Within DD-r²SCAN, a magnesium–vacancy defect pair (Mg_Zn–V_O) in IGZO (InGaZnO4) (P2/m) (with its cations ordered, on the O site with 3 In + 1 Zn neighbours at a mean 2.12 Å, net spin 1 μB at charge +1 and 0 μB at charge 0, in a metastable form at charge 0) (remark: one charge is never the lowest (negative U); the pair isn't bound at some charges; such barriers missed their lab check, and real ones can be far lower) is found to have a classical activation energy for electron capture at charge +1, from the CC diagram of 0.00 eV, a Marcus-theory energy barrier to electron capture, initial charge +1 of 0.00 eV, an E_b,p (classical, CC diagram, q = 0 before capture) of 1.27 eV and a nonradiative hole capture barrier in the Marcus approximation, charge state 0 before capture of 1.36 eV.
Within DD-r²SCAN, Os on Al's site in α-Al2O3 (R-3c) (net spin 2 μB at charge +3 and 3 μB at charge +2) (remark: such barriers missed their lab check, and real ones can be far lower) is found to have an E_b,p (classical, CC diagram, q = +2 before capture) of 0.04 eV and a nonradiative hole capture barrier in the Marcus approximation, charge state +2 before capture of 0.04 eV.
Within HISS, a nitrogen-vacancy complex (N_Ge–V_Ge) in germanium (Ge) (net spin 1 μB at charge -2 and 0 μB at charge -3) (remark: the carrier changes its orbital on the way; such barriers missed their lab check, and real ones can be far lower) is found to have a classical activation energy for electron capture at charge -2, from the CC diagram of 0.01 eV, a Marcus-theory energy barrier to electron capture, initial charge -2 of 0.02 eV and a nonradiative hole capture barrier in the Marcus approximation, charge state -3 before capture of 0.97 eV.
A substitutional sulfur impurity at the nitrogen site in beta-silicon nitride (P6_3/m) (on the N site with 3 Si neighbours at a mean 1.74 Å, net spin 0 μB at charge -1 and 1 μB at charge -2, in a metastable form at charge -1) was studied in DD-r²SCAN (remark: it has rearranged away from the named sites; one charge is never the lowest (negative U); from an extrapolated curve; such barriers missed their lab check, and real ones can be far lower), where its classical activation energy for electron capture at charge -1, from the CC diagram equals 0.14 eV.
Within HSE06 hybrid DFT, a carbon–hydrogen defect pair (C_O–H_i) in monoclinic hafnia (on the O site with 4 Hf neighbours at a mean 2.20 Å, net spin 1 μB at charge -2 and 0 μB at charge -3) (remark: one charge is never the lowest (negative U); the pair isn't bound at some charges; the host also self-traps holes; from an extrapolated curve; such barriers missed their lab check, and real ones can be far lower) is found to have an E_b,p (classical, CC diagram, q = -3 before capture) of 1.44 eV.
A substitutional tellurium impurity at the oxygen site in monoclinic zirconium dioxide (P2_1/c) (on the O site with 4 Zr neighbours at a mean 2.21 Å, net spin 0 μB at charge +4 and 1 μB at charge +3) was studied in HSE06 hybrid DFT (remark: it has rearranged away from the named sites; one charge is never the lowest (negative U); an unsure charge correction; the host also self-traps holes; such barriers missed their lab check, and real ones can be far lower), where its E_b,p (classical, CC diagram, q = +3 before capture) equals 0.47 eV and its nonradiative hole capture barrier in the Marcus approximation, charge state +3 before capture equals 0.48 eV.
A titanium interstitial defect in silicon (Si) (net spin 3 μB at charge +1 and 2 μB at charge 0) was studied in DD-r²SCAN (remark: this level is far from its measurements; from an extrapolated curve; such barriers missed their lab check, and real ones can be far lower), where its classical activation energy for electron capture at charge +1, from the CC diagram equals 0.08 eV.
A substitutional silver impurity at the silicon site in 4H-silicon carbide (P6_3mc) (on the hexagonal site of Si, net spin 3 μB at charge 0 and 2 μB at charge -1) was studied in HISS (remark: the spin is unsure; from an extrapolated curve; such barriers missed their lab check, and real ones can be far lower), where its classical activation energy for electron capture at charge 0, from the CC diagram equals 2.03 eV.
Within HSE06 hybrid DFT, Ir on Si's site in alpha-quartz SiO2 (P3221) (net spin 3 μB at charge 0 and 2 μB at charge -1, in a metastable form at charge -1) (remark: from an extrapolated curve; such barriers missed their lab check, and real ones can be far lower) is found to have a classical activation energy for electron capture at charge 0, from the CC diagram of 1.88 eV.
Within r2SCAN meta-GGA, a substitutional rhenium impurity at the gallium site in gallium nitride (GaN) (net spin 1 μB at charge +3 and 2 μB at charge +2) (remark: such barriers missed their lab check, and real ones can be far lower) is found to have a classical activation energy for electron capture at charge +3, from the CC diagram of 1.47 eV, a Marcus-theory energy barrier to electron capture, initial charge +3 of 1.46 eV, an E_b,p (classical, CC diagram, q = +2 before capture) of 0.11 eV and a nonradiative hole capture barrier in the Marcus approximation, charge state +2 before capture of 0.11 eV.
Within r2SCAN meta-GGA, a substitutional magnesium impurity at the gallium site in β-gallium(III) oxide (on the Ga site with 6 O neighbours at a mean 2.00 Å, net spin 1 μB at charge 0 and 0 μB at charge -1) (remark: this level is far from its measurements; from an extrapolated curve; such barriers missed their lab check, and real ones can be far lower) is found to have a classical activation energy for electron capture at charge 0, from the CC diagram of 1.89 eV.
Ni on Si's site in zinc-blende SiGe (F-43m) (an ordered alloy, net spin 1 μB at charge -1 and 2 μB at charge -2) was studied in DD-r²SCAN (remark: the spin is unsure; the carrier changes its orbital on the way; such barriers missed their lab check, and real ones can be far lower), where its classical activation energy for electron capture at charge -1, from the CC diagram equals 0.27 eV and its Marcus-theory energy barrier to electron capture, initial charge -1 equals 0.31 eV.
Within HISS, nitrogen on the aluminum site in aluminum nitride (AlN) (net spin 0 μB at charge 0 and 1 μB at charge -1, in a metastable form at charge -1) (remark: a lower electronic state was found; one vibration describes it poorly; such barriers missed their lab check, and real ones can be far lower) is found to have a classical activation energy for electron capture at charge 0, from the CC diagram of 0.05 eV and a Marcus-theory energy barrier to electron capture, initial charge 0 of 0.09 eV.
Within r2SCAN meta-GGA, a substitutional magnesium impurity at the hafnium site in HZO (HfZrO4) (Pc) (net spin 1 μB at charge -1 and 0 μB at charge -2) (remark: one charge is never the lowest (negative U); the host also self-traps holes; from an extrapolated curve; such barriers missed their lab check, and real ones can be far lower) is found to have an E_b,p (classical, CC diagram, q = -2 before capture) of 0.06 eV and a nonradiative hole capture barrier in the Marcus approximation, charge state -2 before capture of 0.09 eV.
Within r2SCAN meta-GGA, an oxygen–zinc defect pair (O_P–Zn_Ga) in gallium phosphide (GaP) (net spin 0 μB at charge 0 and 1 μB at charge -1) (remark: one charge is never the lowest (negative U); one vibration describes it poorly; from an extrapolated curve; such barriers missed their lab check, and real ones can be far lower) is found to have a classical activation energy for electron capture at charge 0, from the CC diagram of 0.08 eV.